First-principles data

When a pair made of lanthanum at the zirconium position and carbon at the oxygen position (La$_{Zr}$–C$_{O}$) in ordered Hf$_{0.5}$Zr$_{0.5}$O$_2$ in Pc, monoclinic (orthorhombic (polar), (001) planes occupied alternately by Hf and Zr, defect charge 0, O site with CN = 3, C1 local symmetry) is calculated with PBEsol at r2SCAN's lattice, the bond length C-O (at the defect) is 1.427 Å. We ran r2SCAN+rVV10 on a C atom (bonded to O and 2 Co; one of 2 alike) of gaseous dicobalt octacarbonyl (Co2(CO)8) (one molecule in free space) and found that its bond length C-O is 1.16 Å, its shortest bond length C-Co is 1.93 Å and its longest bond length C-Co is 1.94 Å. When a pair made of lanthanum at the hafnium position and carbon at the oxygen position (La$_{Hf}$–C$_{O}$) in monoclinic hafnium(IV) oxide in P2$_1$/c, monoclinic (defect charge 0, O site with CN = 4, C1 point symmetry) is calculated with PBEsol at r2SCAN's lattice, the bond length C-O (at the defect) is 1.407 Å. When a C atom (bonded to O and Mo, and to O of the surface) of intact adsorbed Mo(CO)6 on bare β-Ga2O3(010) (coverage 0.73 per nm²) is calculated with r2SCAN+rVV10 (remark: the surface is metastable, as it has a lower form), the bond length C-O is 1.25 Å, the bond length C-Mo is 2.25 Å, the bond length C-O (to the surface) is 1.34 Å and the height above the adsorbate-free surface's top heavy atom is 1.1 Å. When a C atom (in C5O5W; bonded to O and W; one of 2 alike) of reacted W(CO)6 (split into C5O5W (on Ta) and CO (on Ta)) on clean Ta(110) surface (adsorbate coverage of 0.81 per nm²) is calculated with r2SCAN+rVV10 (remark: other products may be lower), the bond length C-O is 1.15 Å, the bond length C-W is 2.00 Å and the height above the adsorbate-free surface's top heavy atom is 3.6 Å. We ran r2SCAN+rVV10 on a C atom (bonded to O and Co, and to 3 Ru of the surface; one of 4 alike) of intact adsorbed dicobalt hexacarbonyl tert-butylacetylene on clean Ru(0001) surface (adsorbate coverage of 0.63 per nm²) (remark: partly dissociated, with a bond stretched by over 18%) and found that its bond length C-O is 1.24 Å, its bond length C-Co is 1.89 Å, its shortest bond length C-Ru (to the surface) is 2.12 Å, its longest bond length C-Ru (to the surface) is 2.21 Å and its height above the adsorbate-free surface's top heavy atom is 1.6 Å.